DFT results

crystal	symmetry	theory	result
Sr2Rh4PdSn3	P-4m2, No. 115	DFT-r2SCAN	number of electrons in occupied 5p states per Sn atom 2.8; centre of gravity of the occupied Sn 5p states with respect to the Fermi energy -3.03 eV
CsSr2PuO5	Immm, No. 71	DFT-r2SCAN	total magnetic moment per atom 0.00 μB/atom
Hf2NbSn	P4/mmm, No. 123	DFT-r2SCAN	formation energy per atom -0.28 eV atom⁻¹
LaZrCo	P4/nmm, No. 129	DFT-r2SCAN	shear modulus of elasticity 27.5 GPa; tensile modulus 74.4 GPa; Poisson ratio 0.35; density 7.20 g/cm3; K 82.7 GPa; AU 0.41
Ti2Pd2Cu2GaAl	P-4m2	DFT-r2SCAN	CIELAB lightness 71; CIE a* 4; CIELAB b* (+ yellow, − blue) 1; C* 5
Sc4NiGa	P21/m, No. 11	DFT-r2SCAN	Ni-site Vzz 6.63 ×10²¹ V/m²; quadrupole asymmetry parameter for nickel 0.64; magnitude of e²qQ/h at the Ni site 26.0 MHz; highest Ni NQR frequency 13.9 MHz; Ga-site Vzz 3.43 ×10²¹ V/m²; quadrupole asymmetry parameter for gallium 0.46
Rb3AgCu2F9	P-3m1, No. 164	DFT-r2SCAN	volume 14.6 A^3/atom
Ba2InSbO6	Fm-3m, No. 225	GW (G₀W₀@r²SCAN)	calculated band-gap energy 3.09 eV
Nb8Zn	I4/mmm, No. 139	DFT-r2SCAN	formation energy per atom 0.00 eV atom⁻¹
Sc5Sb2	Cmcm, No. 63	DFT-r2SCAN	shear modulus of elasticity 43.9 GPa; tensile modulus 110 GPa; Poisson ratio 0.25; density 4.73 g/cm3; K 72.2 GPa; AU 0.49
ordered Mn3Fe3Ge0.5Si1.5	R-3m, No. 166	DFT-r2SCAN	formation energy per atom -0.15 eV atom⁻¹
VMn3Rh4	Pmmm, No. 47	DFT-r2SCAN	reflectance at a wavelength of 450 nm 56 %; reflectance at a wavelength of 550 nm 60 %; reflectance at a wavelength of 633 nm 61 %; reflectance at a wavelength of 650 nm 62 %
MnAuAsO	P4/nmm, No. 129	DFT-r2SCAN	number of electrons in occupied 4p states per As atom 3.7; centre of gravity of the occupied As 4p states with respect to the Fermi energy -3.37 eV; number of electrons in occupied 2p states per O atom 5.2; centre of gravity of the occupied O 2p states with respect to the Fermi energy -5.05 eV
Rb2CaCdAs2	P-4m2, No. 115	r²SCAN+rVV10	number of electrons in occupied 4p states per Rb atom 6.0; band center ε_4p − E_VBM of occupied Rb states -11.65 eV; number of electrons in occupied 4d states per Cd atom 10; band center ε_4d − E_VBM of occupied Cd states -8.07 eV; number of electrons in occupied 4s states per As atom 1.8; band center ε_4s − E_VBM of occupied As states -9.23 eV
dipotassium pentaselenide	P212121, No. 19	r²SCAN+rVV10	band-gap shift per unit pressure -22.9 meV/GPa; calculated volume deformation potential of the band gap aV 0.40 eV; calculated slope of the minimum direct gap vs. ln(V/V0) 0.63 eV; K 17.6 GPa
CeCuS2	P21/c	DFT-r2SCAN	elastic constant C44 43.4 GPa; elastic constant C55 37.3 GPa; elastic constant C66 49.6 GPa; elastic constant C15 3.5 GPa; elastic constant C25 -3.9 GPa; elastic constant C35 -2.8 GPa
TmTiGe	P4/nmm, No. 129	DFT-r2SCAN	spectral position of the reflectivity minimum 690 nm; dip reflectance 41 %
Sc2Pd6Ga	R-3m, No. 166	DFT-r2SCAN	plasma frequency 4.53 eV; vF,rms 6.64 ×10⁵ m/s; bulk resistivity × electron mean free path 16.5 ×10⁻¹⁶ Ω m²; minimum plasma energy ħω_p 3.50 eV; maximum plasma energy ħω_p 6.08 eV; ρλ along the most favorable axis 9.36 ×10⁻¹⁶ Ω m²
ordered Sr0.5Ca0.5Au2	Immm, No. 71	DFT-r2SCAN	(ρλ)_max (worst transport axis) 26.6 ×10⁻¹⁶ Ω m²
SrCaZn	P4/nmm, No. 129	DFT-r2SCAN	formation energy per atom -0.14 eV atom⁻¹
CuRuTeO6	C2/c, No. 15	DFT-r2SCAN	formation energy per atom -0.94 eV atom⁻¹
Cu4AgAu	F-43m, No. 216	DFT-r2SCAN	nearest-neighbour Cu–Cu distance 2.43 Å; Cu–Ag nearest-neighbor distance 2.85 Å; Cu–Au nearest-neighbor distance 2.85 Å
C12H10MnN4O10	C2/c, No. 15	r²SCAN+rVV10	elastic constant C46 -3.0 GPa
ScFe3Si2	P6/mmm, No. 191	DFT-r2SCAN	ε″ (interband, 3 eV) 13; ε″ (interband, 5 eV) 7.3
TaCrP	P4/nmm, No. 129	DFT-r2SCAN	mean ε2 over 800–2500 nm (interband only, no Drude term) 45
K2CrH2F8	P21/c, No. 14	r²SCAN+U	separation of the two highest valence bands in the VBM spin channel 0.00 eV; separation of the valence-band edges of the two spin channels 1.53 eV
ZnMnP2O7	P-1, No. 2	r²SCAN+U	effective mass of holes in a direction inclined at 9° to [101] 22 mₑ; hole effective mass at 9° from the normal to the ac plane 25 mₑ
Cs2Cu2ZrSe4	C222, No. 21	r²SCAN+rVV10	magnitude of e²qQ/h at the Zr site 19.5 MHz; highest Zr NQR frequency 5.84 MHz; Se-site Vzz 12.2 ×10²¹ V/m²; quadrupole asymmetry parameter for selenium 0.68
GeBr2	P21/c	r²SCAN+rVV10	elastic constant C44 9.4 GPa; elastic constant C55 5.4 GPa; elastic constant C66 10.0 GPa; elastic constant C15 -0.7 GPa; elastic constant C25 0.9 GPa; elastic constant C35 -2.8 GPa
RbCoInCl6	C2, No. 5	r²SCAN+U+rVV10	total magnetic moment per atom 0.33 μB/atom
CaRhCu	Imma	DFT-r2SCAN	Ca-site Vzz -0.69 ×10²¹ V/m²; quadrupole asymmetry parameter for calcium 0.61; magnitude of e²qQ/h at the Ca site 0.677 MHz; highest Ca NQR frequency 0.139 MHz; Rh-site Vzz -7.80 ×10²¹ V/m²; quadrupole asymmetry parameter for rhodium 0.10
Cs3La2YTe6	C2/m, No. 12	r²SCAN+rVV10	number of electrons in occupied 5s states per Te atom 1.7; band center ε_5s − E_VBM of occupied Te states -9.82 eV; number of electrons in occupied 5p states per Te atom 4.8; band center ε_5p − E_VBM of occupied Te states -1.29 eV